Simulation summary

amorphous Si3N4 film surface with NH2 and NH site densities of 4.3 and 4.3 nm⁻², respectively, reaction [C6H4N3]* + Ru(EtCp)2 → EtCp* + [C6H4N3]Ru(EtCp) (Ru(EtCp)2 = bis(ethylcyclopentadienyl)ruthenium) at a full inhibitor layer of benzotriazole (bound by benzotriazole + NH2* → C6H4N3* + NH3; 3.4 per nm²), less one molecule per cell,, 1.16 nm² cell, gas at 10 Pa / transition-state theory on optB88-vdW//r²SCAN+rVV10 (remark: not checked against measurements; from a constrained structure, not a true saddle; its edge-sharing tetrahedra may be unusually reactive; one patch of a glass that a learned potential made; the final products' energy is unknown; the slab has a lower form; with estimated vibrations) / log10 of the net rate per site in s⁻¹ at 150 °C, for this reaction in the absence of competing ones -50.2 / log10 of the net rate per site in s⁻¹ at 250 °C, for this reaction in the absence of competing ones -40.1 / log10 of the net rate per site in s⁻¹ at 350 °C, for this reaction in the absence of competing ones -33.8
amorphous Al2O3 with 7.2 OH/nm², reaction benzotriazole → C6H4N3* + H* (by N-H scission), 1.11 nm² cell, gas at 10 Pa / transition-state theory on HSE06-D3(BJ)//r²SCAN+rVV10 (remark: r2SCAN+rVV10 missed its lab check on sticking probabilities; a higher saddle may lie on the way; includes a surface proton's move; one patch of a glass that a learned potential made; other bonds change too; the product can fall back, so it assumes a further step that takes 1 s; the slab has a lower form; with estimated vibrations) / log10 of the net rate per site in s⁻¹ at 150 °C, for this reaction in the absence of competing ones -5.3 / log10 of the net rate per site in s⁻¹ at 250 °C, for this reaction in the absence of competing ones -4.8 / log10 of the net rate per site in s⁻¹ at 350 °C, for this reaction in the absence of competing ones -6.3 / log10 of the net rate per site in s⁻¹ at 450 °C, for this reaction in the absence of competing ones -7.5
Ru (0001), bare, reaction [CH3O3S]* + Hf(NMe2)4 → NMe2* + [CH3O3S]Hf(NMe2)3* (Hf(NMe2)4 = tetrakis(dimethylamido)hafnium) at a full inhibitor layer of methanesulfonic acid (bound by MeSO3H → CH3SO3* + ½ H2; 5.7 per nm²), 1.57 nm² cell, gas at 10 Pa / transition-state theory on optB88-vdW//r²SCAN+rVV10 (remark: not checked against measurements; a surface atom is drawn up, over an unknown barrier; from a constrained structure, not a true saddle; includes a rearrangement of the surface; the final products' energy is unknown; with estimated vibrations) / log10 of the net rate per site in s⁻¹ at 150 °C, for this reaction in the absence of competing ones -51.7 / log10 of the net rate per site in s⁻¹ at 250 °C, for this reaction in the absence of competing ones -43.1 / log10 of the net rate per site in s⁻¹ at 350 °C, for this reaction in the absence of competing ones -37.3
bare W(110), reaction Mo(MeCp)(CO)2(NO) → Mo(MeCp)(CO)(NO)* + CO* (Mo(MeCp)(CO)2(NO) = dicarbonyl(methylcyclopentadienyl)(nitrosyl)molybdenum) at a full inhibitor layer of acetic acid (bound by AcOH → C2H3O2* + ½ H2; 7.4 per nm²), 1.48 nm² cell, gas at 10 Pa / transition-state theory on optB88-vdW//r²SCAN+rVV10 (remark: not checked against measurements; a product has no bond to the surface, and might desorb; the inhibitors move aside, over an unknown barrier; the product can fall back, so it assumes a further step that takes 1 s; with estimated vibrations) / log10 of the net rate per site in s⁻¹ at 150 °C, for this reaction in the absence of competing ones -32.1 / log10 of the net rate per site in s⁻¹ at 250 °C, for this reaction in the absence of competing ones -29.4 / log10 of the net rate per site in s⁻¹ at 350 °C, for this reaction in the absence of competing ones -27.6